crystal	system	functional	remark	result
amorphous SiO₂ with 1.4 free OH per nm²	ligand transfer O* + TaF5 → O-TaF4* + F*, which hands F to a top Si atom (originally bonded to 4 O), 1.45 nm² supercell	transition-state theory on rev-vdW-DF2//r²SCAN+rVV10	not checked against measurements; a higher saddle may lie on the way; a lower path may exist; one patch of a glass that a learned potential made; the barrier may be largely the molecule's release from another site; the site is in a strained three-membered ring; the surface is metastable, as it has a lower form	log10 of the rate of crossing the barrier in s⁻¹ (from the gas at 1 Torr, per free site, 150 °C) -0.9; log10 of the rate of crossing the barrier in s⁻¹ (from the gas at 1 Torr, per free site, 250 °C) -0.8; log10 of the rate of crossing the barrier in s⁻¹ (from the gas at 1 Torr, per free site, 350 °C) -0.7; log10 of the rate constant of crossing the barrier in s⁻¹ (from the adsorbed state, 150 °C) -0.6; log10 of the rate constant of crossing the barrier in s⁻¹ (from the adsorbed state, 250 °C) 1.7; log10 of the rate constant of crossing the barrier in s⁻¹ (from the adsorbed state, 350 °C) 3.3
β-phase Ga₂O₃(010) surface after hydroxylation, with areal densities of 5.8 nm⁻² for terminal OH and 5.8 nm⁻² for bridging OH	reaction O-H* + GaMe2Cl → O-GaMeCl* + CH4 (first ligand exchange), 1.37 nm² supercell	transition-state theory on HSE06-D3(BJ)//r²SCAN+rVV10	r2SCAN+rVV10 missed its lab check on barriers; a lower path may exist	log10 of the rate of crossing the barrier in s⁻¹ (from the gas at 1 Torr, per free site, 300 °C) 1.2; log10 of the rate of crossing the barrier in s⁻¹ (from the gas at 1 Torr, per free site, 400 °C) 0.9; log10 of the rate constant of crossing the barrier in s⁻¹ (from the adsorbed state, 100 °C) -4.5; log10 of the rate constant of crossing the barrier in s⁻¹ (from the adsorbed state, 200 °C) -0.9; log10 of the rate constant of crossing the barrier in s⁻¹ (from the adsorbed state, 300 °C) 1.4; log10 of the rate constant of crossing the barrier in s⁻¹ (from the adsorbed state, 400 °C) 3.1
bare InSb(110) surface	reaction AsH3(g) → AsH2* + H* (dissociative adsorption; AsH2 goes to the In atom and H to the Sb atom) at two bonded surface atoms (bare In and bare Sb), 1.80 nm² supercell	transition-state theory on ωB97M-V//r²SCAN+rVV10	r2SCAN+rVV10 missed its lab check on barriers	log10 of the rate of crossing the barrier in s⁻¹ (from the gas at 1 Torr, per free site, 300 °C) -5.5; log10 of the rate of crossing the barrier in s⁻¹ (from the gas at 1 Torr, per free site, 400 °C) -4.2; log10 of the rate of crossing the barrier in s⁻¹ (from the gas at 1 Torr, per free site, 500 °C) -3.3; log10 of the rate constant of crossing the barrier in s⁻¹ (from the adsorbed state, 300 °C) -0.6; log10 of the rate constant of crossing the barrier in s⁻¹ (from the adsorbed state, 400 °C) 1.3; log10 of the rate constant of crossing the barrier in s⁻¹ (from the adsorbed state, 500 °C) 2.7
Si(110), with one H on each top Si atom	etch step (*Si)(*SiH)2Si(OCH3) + H2O(g) → (*Si)(*SiH)Si(OCH3)(OH) + *SiH2 (H2O breaking the Si-Si chain bond), 1.25 nm² cell	transition-state theory on HSE06-D3(BJ)//r²SCAN+rVV10 with a ωB97M-V cluster correction	r2SCAN+rVV10 missed its lab check on barriers	log10 of the rate of crossing the barrier in s⁻¹ (from the gas at 1 Torr, per free site, 25 °C) -32.4; log10 of the rate of crossing the barrier in s⁻¹ (from the gas at 1 Torr, per free site, 250 °C) -17.6; log10 of the rate of crossing the barrier in s⁻¹ (from the gas at 1 Torr, per free site, 600 °C) -9.5; log10 of the rate constant of crossing the barrier in s⁻¹ (from the adsorbed state, 25 °C) -25.4
adsorbate-free Si₀.₅Ge₀.₅(100)-p(2×2) (buckled dimers)	etch step NF3(g) → F (on 1 Si) + NF2 (on 1 Ge) (NF3 breaking its N-F bond), cell area 1.22 nm²	transition-state theory on HSE06-D3(BJ)//r²SCAN+rVV10	not checked against measurements; one random arrangement of the alloy	log10 of the rate of crossing the barrier in s⁻¹ (from the gas at 1 Torr, per free site, 25 °C) -0.1; log10 of the rate of crossing the barrier in s⁻¹ (from the gas at 1 Torr, per free site, 250 °C) 1.0; log10 of the rate of crossing the barrier in s⁻¹ (from the gas at 1 Torr, per free site, 600 °C) 1.8; log10 of the rate constant of crossing the barrier in s⁻¹ (from the adsorbed state, 25 °C) 8.7; log10 of the rate constant of crossing the barrier in s⁻¹ (from the adsorbed state, 250 °C) 10.6
clean GaAs(111)B(2×2) slab	reaction H2S(g) → SH* + H* (dissociative adsorption) at two atoms of one trimer (bare As and bare As), 1.66 nm² supercell	transition-state theory on r²SCAN+rVV10	this method missed its lab check on barriers	log10 of the rate of crossing the barrier in s⁻¹ (from the gas at 1 Torr, per free site, 400 °C) -8.3; log10 of the rate of crossing the barrier in s⁻¹ (from the gas at 1 Torr, per free site, 550 °C) -6.2; log10 of the rate of crossing the barrier in s⁻¹ (from the gas at 1 Torr, per free site, 700 °C) -4.7; log10 of the rate constant of crossing the barrier in s⁻¹ (from the adsorbed state, 400 °C) -1.3
bare Al(111)	reaction N2H4 → NHNH2* + H* (dissociative adsorption), 1.10 nm² cell	transition-state theory on RPBE//r²SCAN+rVV10	r2SCAN+rVV10 missed its lab check on barriers	log10 of the rate of crossing the barrier in s⁻¹ (from the gas at 1 Torr, per free site, 100 °C) -7.4; log10 of the rate of crossing the barrier in s⁻¹ (from the gas at 1 Torr, per free site, 200 °C) -5.6; log10 of the rate of crossing the barrier in s⁻¹ (from the gas at 1 Torr, per free site, 300 °C) -4.4; log10 of the rate of crossing the barrier in s⁻¹ (from the gas at 1 Torr, per free site, 400 °C) -3.5; log10 of the rate constant of crossing the barrier in s⁻¹ (from the adsorbed state, 100 °C) -0.8; log10 of the rate constant of crossing the barrier in s⁻¹ (from the adsorbed state, 200 °C) 1.9
H-covered Ge(001)-2×1	reaction SiH2Cl2(g) + H* → SiHCl2* + H2(g) (exchange with a surface group; the two bonds swap partners) at a surface Sn atom next to Ge, 2.56 nm² supercell	transition-state theory on r²SCAN+rVV10	not checked against measurements; a lower path may exist	log10 of the rate of crossing the barrier in s⁻¹ (from the gas at 1 Torr, per free site, 300 °C) -14.3; log10 of the rate of crossing the barrier in s⁻¹ (from the gas at 1 Torr, per free site, 400 °C) -11.9; log10 of the rate of crossing the barrier in s⁻¹ (from the gas at 1 Torr, per free site, 500 °C) -10.1; log10 of the rate constant of crossing the barrier in s⁻¹ (from the adsorbed state, 300 °C) -5.4; log10 of the rate constant of crossing the barrier in s⁻¹ (from the adsorbed state, 400 °C) -2.7; log10 of the rate constant of crossing the barrier in s⁻¹ (from the adsorbed state, 500 °C) -0.7
hydroxylated α-Al₂O₃(0001), with 15.3 bridging OH per nm²	reaction O-H* + SiF4 → O-SiF3* + HF (first ligand exchange), cell area 1.37 nm²	transition-state theory on RPBE//r²SCAN+rVV10	r2SCAN+rVV10 missed its lab check on barriers; a lower path may exist	log10 of the rate of crossing the barrier in s⁻¹ (from the gas at 1 Torr, per free site, 400 °C) -4.0
β-phase Si₃N₄ (0001) surface functionalized with fluorine at 6.0 atoms/nm² and NH at 6.0 groups/nm²	etch step (*N)2SiF2 + HCl(g) → (*N)SiClF2 + *NH (HCl breaking the Si-N back bond; once the site has reacted with 1 HF; the site also has a dative bond to *NH2), cell area 1.50 nm²	transition-state theory on HSE06-D3(BJ)//r²SCAN+rVV10 with a CCSD(T) cluster correction	r2SCAN+rVV10 missed its lab check on barriers	log10 of the rate of crossing the barrier in s⁻¹ (from the gas at 1 Torr, per free site, 25 °C) -34.2; log10 of the rate of crossing the barrier in s⁻¹ (from the gas at 1 Torr, per free site, 250 °C) -18.7; log10 of the rate of crossing the barrier in s⁻¹ (from the gas at 1 Torr, per free site, 600 °C) -10.4; log10 of the rate constant of crossing the barrier in s⁻¹ (from the adsorbed state, 25 °C) -29.4; log10 of the rate constant of crossing the barrier in s⁻¹ (from the adsorbed state, 250 °C) -12.0; log10 of the rate constant of crossing the barrier in s⁻¹ (from the adsorbed state, 600 °C) -2.8
GaN(10-10) surface with every top-layer Ga capped by one NH₂ and every top-layer N capped by one H	reaction NH2* + N2H4 → NHNH2* + NH3 (surface group's replacement), 0.99 nm² supercell	transition-state theory on RPBE//r²SCAN+rVV10	not checked against measurements; a lower path may exist	log10 of the rate of crossing the barrier in s⁻¹ (from the gas at 1 Torr, per free site, 100 °C) -27.1; log10 of the rate of crossing the barrier in s⁻¹ (from the gas at 1 Torr, per free site, 200 °C) -21.2; log10 of the rate of crossing the barrier in s⁻¹ (from the gas at 1 Torr, per free site, 300 °C) -17.3; log10 of the rate of crossing the barrier in s⁻¹ (from the gas at 1 Torr, per free site, 400 °C) -14.5
(OH + H)/AlN(10-10) at a coverage of one OH on each surface Al and one H on each surface N	reaction O-H* + AlMe3 → O-AlMe2* + CH4 (first ligand exchange), cell area 0.93 nm²	transition-state theory on RPBE//r²SCAN+rVV10	r2SCAN+rVV10 missed its lab check on barriers	log10 of the rate of crossing the barrier in s⁻¹ (from the gas at 1 Torr, per free site, 400 °C) -3.3; log10 of the rate constant of crossing the barrier in s⁻¹ (from the adsorbed state, 100 °C) 5.6; log10 of the rate constant of crossing the barrier in s⁻¹ (from the adsorbed state, 200 °C) 7.1; log10 of the rate constant of crossing the barrier in s⁻¹ (from the adsorbed state, 300 °C) 8.1; log10 of the rate constant of crossing the barrier in s⁻¹ (from the adsorbed state, 400 °C) 8.8
MgF₂(110)	ligand transfer F* + SiCl3(CH3) → Cl* + SiFCl2(CH3), which hands Cl to a top Mg atom (originally bonded to 5 F), 1.58 nm² supercell	transition-state theory on rev-vdW-DF2//r²SCAN+rVV10	r2SCAN+rVV10 missed its lab check on barriers	log10 of the rate of crossing the barrier in s⁻¹ (from the gas at 1 Torr, per free site, 150 °C) -0.8; log10 of the rate of crossing the barrier in s⁻¹ (from the gas at 1 Torr, per free site, 250 °C) -0.6; log10 of the rate of crossing the barrier in s⁻¹ (from the gas at 1 Torr, per free site, 350 °C) -0.4; log10 of the rate constant of crossing the barrier in s⁻¹ (from the adsorbed state, 150 °C) 2.4; log10 of the rate constant of crossing the barrier in s⁻¹ (from the adsorbed state, 250 °C) 4.2; log10 of the rate constant of crossing the barrier in s⁻¹ (from the adsorbed state, 350 °C) 5.4
(01-12) surface of α-AlF₃ at its pentacoordinate site	ligand transfer F* + SiCl3(CH3) → Cl* + SiFCl2(CH3), which hands Cl to a top Al atom (originally bonded to 5 F), 1.92 nm² supercell	transition-state theory on ωB97M-V//r²SCAN+rVV10	r2SCAN+rVV10 missed its lab check on barriers; the products lie above the transition state	log10 of the rate of crossing the barrier in s⁻¹ (from the gas at 1 Torr, per free site, 350 °C) 3.9; log10 of the rate constant of crossing the barrier in s⁻¹ (from the adsorbed state, 150 °C) 8.6; log10 of the rate constant of crossing the barrier in s⁻¹ (from the adsorbed state, 250 °C) 9.2; log10 of the rate constant of crossing the barrier in s⁻¹ (from the adsorbed state, 350 °C) 9.7
Ge(100) (2×1) surface with two H per dimer, one on each dimer atom	reaction Ge-H* + Si2Cl6 → Ge-Si(SiCl3)Cl2* + HCl (ligand exchange on a hydrogen-ended surface; SiCl3 = trichlorosilyl), 1.28 nm² supercell	transition-state theory on HSE06-D3(BJ)//r²SCAN+rVV10	not checked against measurements	log10 of the rate of crossing the barrier in s⁻¹ (from the gas at 1 Torr, per free site, 100 °C) -12.2; log10 of the rate of crossing the barrier in s⁻¹ (from the gas at 1 Torr, per free site, 200 °C) -9.4; log10 of the rate of crossing the barrier in s⁻¹ (from the gas at 1 Torr, per free site, 300 °C) -7.6; log10 of the rate of crossing the barrier in s⁻¹ (from the gas at 1 Torr, per free site, 400 °C) -6.2; log10 of the rate constant of crossing the barrier in s⁻¹ (from the adsorbed state, 100 °C) -8.8; log10 of the rate constant of crossing the barrier in s⁻¹ (from the adsorbed state, 200 °C) -4.1
bare (110) facet of In₀.₅Ga₀.₅As	etch step *InCl2 + Cl2(g) → *InCl2-Cl + Cl (on 1 As and 1 In), where Cl is shared with In (Cl2 splitting its Cl-Cl bond; once the site has reacted with 2 Cl2), 1.46 nm² supercell	transition-state theory on rev-vdW-DF2//r²SCAN+rVV10	not checked against measurements; a barrierless path may exist; a lower path may exist; a surface atom is also pulled from its site; the alloy is an ordered stand-in; the saddle may be that of another motion	log10 of the rate of crossing the barrier in s⁻¹ (from the gas at 1 Torr, per free site, 600 °C) 4.0
(0001) face of 4H-SiC with one hydrogen atom bonded to every surface silicon atom	etch step (*C)3Si• + SF6(g) → (*C)3SiF + SF5(g) (the dangling bond taking F from SF6), cell area 0.98 nm²	transition-state theory on r²SCAN+rVV10	this method missed its lab check on barriers; on the hexagonally stacked one of this polytype's two terraces; semilocal DFT tends to lower or remove radicals' barriers	log10 of the rate of crossing the barrier in s⁻¹ (from the gas at 1 Torr, per free site, 25 °C) 2.8; log10 of the rate of crossing the barrier in s⁻¹ (from the gas at 1 Torr, per free site, 250 °C) 3.2; log10 of the rate of crossing the barrier in s⁻¹ (from the gas at 1 Torr, per free site, 600 °C) 3.6; log10 of the rate constant of crossing the barrier in s⁻¹ (from the adsorbed state, 25 °C) 11.1; log10 of the rate constant of crossing the barrier in s⁻¹ (from the adsorbed state, 250 °C) 12.1
clean rutile-type GeO₂(110)	etch step Br2(g) → Br (on 1 Ge) + Br (on 1 O) (Br2 breaking its Br-Br bond), cell area 1.07 nm²	transition-state theory on r²SCAN+rVV10	not checked against measurements; may be too low, as electrons may enter the slab's coarsely sampled conduction band; sensitive to the slab's thickness	log10 of the rate of crossing the barrier in s⁻¹ (from the gas at 1 Torr, per free site, 250 °C) -2.6; log10 of the rate of crossing the barrier in s⁻¹ (from the gas at 1 Torr, per free site, 600 °C) -0.8; log10 of the rate constant of crossing the barrier in s⁻¹ (from the adsorbed state, 25 °C) -7.0; log10 of the rate constant of crossing the barrier in s⁻¹ (from the adsorbed state, 250 °C) 1.2; log10 of the rate constant of crossing the barrier in s⁻¹ (from the adsorbed state, 600 °C) 5.5
uncovered InP(110) surface	reaction MeOH → OMe* + H* (dissociative adsorption), 1.47 nm² supercell	transition-state theory on rev-vdW-DF2//r²SCAN+rVV10	r2SCAN+rVV10 missed its lab check on barriers	log10 of the rate of crossing the barrier in s⁻¹ (from the gas at 1 Torr, per free site, 100 °C) -4.0; log10 of the rate of crossing the barrier in s⁻¹ (from the gas at 1 Torr, per free site, 200 °C) -2.8; log10 of the rate of crossing the barrier in s⁻¹ (from the gas at 1 Torr, per free site, 300 °C) -2.0; log10 of the rate of crossing the barrier in s⁻¹ (from the gas at 1 Torr, per free site, 400 °C) -1.3; log10 of the rate constant of crossing the barrier in s⁻¹ (from the adsorbed state, 100 °C) -4.0; log10 of the rate constant of crossing the barrier in s⁻¹ (from the adsorbed state, 200 °C) -0.5
otherwise H-covered diamond(110)	reaction H(g) + NH2* → NH* + H2(g) (abstraction by a radical) at a surface C atom, a neighbouring C bears H, 1.07 nm² cell	transition-state theory on HSE06-D3(BJ)//r²SCAN+rVV10 with a CCSD(T) cluster correction	r2SCAN+rVV10 missed its lab check on barriers	log10 of the rate of crossing the barrier in s⁻¹ (from the gas at 1 Torr, per free site, 700 °C) 3.1; log10 of the rate of crossing the barrier in s⁻¹ (from the gas at 1 Torr, per free site, 900 °C) 3.3; log10 of the rate of crossing the barrier in s⁻¹ (from the gas at 1 Torr, per free site, 1100 °C) 3.5
LaF3(0001)	ligand transfer F* + SiI4 → I* + SiFI3, which hands I to a top La atom (originally bonded to 9 F), 1.33 nm² cell	transition-state theory on r²SCAN+rVV10	this method missed its lab check on barriers; other bonds change too	log10 of the rate of crossing the barrier in s⁻¹ (from the gas at 1 Torr, per free site, 150 °C) 2.1; log10 of the rate of crossing the barrier in s⁻¹ (from the gas at 1 Torr, per free site, 250 °C) 1.8; log10 of the rate of crossing the barrier in s⁻¹ (from the gas at 1 Torr, per free site, 350 °C) 1.5; log10 of the rate constant of crossing the barrier in s⁻¹ (from the adsorbed state, 150 °C) 6.3; log10 of the rate constant of crossing the barrier in s⁻¹ (from the adsorbed state, 250 °C) 7.5; log10 of the rate constant of crossing the barrier in s⁻¹ (from the adsorbed state, 350 °C) 8.3
clean InAs(001) β2(2×4)	reaction Ga(CH3)3(g) → Ga(CH3)2* + CH3* (dissociative adsorption) at the two atoms of one dimer (bare As and bare As), first-layer dimer, supercell area 2.96 nm²	transition-state theory on RPBE//r²SCAN+rVV10	r2SCAN+rVV10 missed its lab check on barriers	log10 of the rate of crossing the barrier in s⁻¹ (from the gas at 1 Torr, per free site, 400 °C) -10.3; log10 of the rate of crossing the barrier in s⁻¹ (from the gas at 1 Torr, per free site, 550 °C) -8.2; log10 of the rate of crossing the barrier in s⁻¹ (from the gas at 1 Torr, per free site, 700 °C) -6.8
Cu(110) clean surface	reaction H2 → H* + H* (dissociative adsorption), 1.08 nm² supercell	transition-state theory on r²SCAN+rVV10	this method missed its lab check on barriers	log10 of the rate of crossing the barrier in s⁻¹ (from the gas at 1 Torr, per free site, 100 °C) 0.9; log10 of the rate of crossing the barrier in s⁻¹ (from the gas at 1 Torr, per free site, 200 °C) 1.6; log10 of the rate of crossing the barrier in s⁻¹ (from the gas at 1 Torr, per free site, 300 °C) 2.1; log10 of the rate of crossing the barrier in s⁻¹ (from the gas at 1 Torr, per free site, 400 °C) 2.4
Cl-covered monoclinic HfO₂(-111), 9.2 Cl atoms/nm²	ligand transfer Cl* + CF3COOH → CF3COO* + HCl, which hands CF3COO to a top Hf atom (originally bonded to 4 O and 3 Cl), 1.31 nm² supercell	transition-state theory on HSE06-D3(BJ)//r²SCAN+rVV10	r2SCAN+rVV10 missed its lab check on barriers; a lower path may exist; includes the strain of a crowded layer	log10 of the rate of crossing the barrier in s⁻¹ (from the gas at 1 Torr, per free site, 150 °C) -11.5; log10 of the rate of crossing the barrier in s⁻¹ (from the gas at 1 Torr, per free site, 250 °C) -9.3; log10 of the rate of crossing the barrier in s⁻¹ (from the gas at 1 Torr, per free site, 350 °C) -7.8; log10 of the rate constant of crossing the barrier in s⁻¹ (from the adsorbed state, 150 °C) -5.4; log10 of the rate constant of crossing the barrier in s⁻¹ (from the adsorbed state, 250 °C) -2.1; log10 of the rate constant of crossing the barrier in s⁻¹ (from the adsorbed state, 350 °C) 0.1
clean mixed-dimer GaP(001)-2×4	reaction Si2H6(g) → SiH3* + SiH3* (dissociative adsorption; SiH3 goes to the Ga atom and SiH3 to the P atom) at the two atoms of one dimer (bare Ga and bare P), cell area 2.36 nm²	transition-state theory on RPBE//r²SCAN+rVV10	r2SCAN+rVV10 missed its lab check on barriers; the path's product lies well above the lowest	log10 of the rate of crossing the barrier in s⁻¹ (from the gas at 1 Torr, per free site, 400 °C) -6.8; log10 of the rate of crossing the barrier in s⁻¹ (from the gas at 1 Torr, per free site, 550 °C) -5.2; log10 of the rate of crossing the barrier in s⁻¹ (from the gas at 1 Torr, per free site, 700 °C) -4.0
fluorinated bixbyite In2O3(111), with 3.4 F per nm²	ligand transfer F* + Zn(CH3)2 → CH3* + ZnF(CH3), which hands CH3 to a top In atom (originally bonded to 3 O and 3 F), 1.78 nm² cell	transition-state theory on HSE06-D3(BJ)//r²SCAN+rVV10	r2SCAN+rVV10 missed its lab check on barriers; a higher saddle may lie on the way; the barrier may be largely the molecule's release from another site; the products lie above the transition state	log10 of the rate of crossing the barrier in s⁻¹ (from the gas at 1 Torr, per free site, 150 °C) -2.3; log10 of the rate of crossing the barrier in s⁻¹ (from the gas at 1 Torr, per free site, 250 °C) -1.7; log10 of the rate of crossing the barrier in s⁻¹ (from the gas at 1 Torr, per free site, 350 °C) -1.2
hydroxylated rutile SnO₂(110) with 4.7 terminal and 4.7 bridging OH groups per nm²	reaction O-GaCl2* + H2O → O-GaCl(OH)* + HCl (co-reactant's ligand exchange; following O-H* + GaCl3 → O-GaCl2* + HCl; the grafted Ga is bonded to one O and one OH of the surface), 1.29 nm² supercell	transition-state theory on HSE06-D3(BJ)//r²SCAN+rVV10	r2SCAN+rVV10 missed its lab check on barriers; sensitive to the slab's thickness; the products lie above the transition state	log10 of the rate of crossing the barrier in s⁻¹ (from the gas at 1 Torr, per free site, 100 °C) -0.6; log10 of the rate of crossing the barrier in s⁻¹ (from the gas at 1 Torr, per free site, 200 °C) 0.0; log10 of the rate of crossing the barrier in s⁻¹ (from the gas at 1 Torr, per free site, 300 °C) 0.4; log10 of the rate of crossing the barrier in s⁻¹ (from the gas at 1 Torr, per free site, 400 °C) 0.7; log10 of the rate constant of crossing the barrier in s⁻¹ (from the adsorbed state, 100 °C) 0.3; log10 of the rate constant of crossing the barrier in s⁻¹ (from the adsorbed state, 200 °C) 3.0